ZnAsI (Cmcm, No. 63) by HSE06+D3(BJ) (remark: without LO-TO splitting) => ω_max(Γ) 291 cm⁻¹
In₂Al₅As₆Bi (R3m, No. 160) by vdW-DF-cx => electronic density of states near the Fermi level (within about 0.4 eV) 0.125 states/eV per atom
In3GaPSb3 (Pm) by DFT-PBEsol => ΘD (elastic) 214.9 K
TiNi₂Al (P6₃/mmc, No. 194) by SevenNet-0 (machine-learned potential) => elastic constant C44 24.17 GPa, νH 0.396, speed of sound (longitudinal, polycrystalline) 6.041 km s⁻¹, polycrystalline transverse sound velocity 2.511 km s⁻¹, ΘD (elastic) 356.1 K [measured: TiNi2Al (Heusler, Fm-3m): Debye temperature = 411 K]
InGa₂Se₂ (Cm, No. 8), on the lattice of InGa2Te2 by DFT-PBEsol => lowest zone-center optical phonon frequency (negative if imaginary) 39.81 cm⁻¹
PbZn₄Se₃Te₂ (R3m, No. 160), on the lattice of CdZn4Se3Te2 by DFT (r2SCAN) => nearest-neighbor distance averaged over all atoms 2.514 Å, ⟨dNN⟩ (Pb site, 4-fold coordination) 3.023 Å
ordered Si₀.₅Ge₀.₅ (P2₁, No. 4) by DFT (r2SCAN) => minimum first-shell distance around Ge 2.415 Å, distance from germanium to the furthest atom in its first coordination sphere 2.482 Å
ordered ZnS₀.₂Se₀.₈ (I4̄m2, No. 119) by PET-MAD-S 1.6 (machine-learned potential) => lowest zone-center optical phonon frequency (negative if imaginary) 55.46 cm⁻¹, isotropic average of the lattice thermal conductivity tensor at 300 K 15.95 W/(m K), 300 K lattice thermal conductivity (LTC) transverse to the c axis 17.82 W/(m K), κl,avg (300 K, no isotope scattering) 16.69 W/(m K)
WTiSe₃Te (P3m1, No. 156), -4.5% biaxial strain in the (0001) plane by r2SCAN+D3(BJ) => lowest zone-center optical phonon frequency (negative if imaginary) 15.35 cm⁻¹
Ca₃MgCuAg (I4/mmm, No. 139) by hybrid DFT (HSE06) => bulk elastic modulus 30 GPa
CdTi₄SnC₂ (P6̄m2, No. 187) by PET-OMat-S (machine-learned potential) => V/N 15.1 Å^3/atom
MnGa₂S₄ (I4̄, No. 82), +3% biaxial strain in the (001) plane by DFT-PBEsol (remark: without LO-TO splitting) => ω_max(Γ) 348 cm⁻¹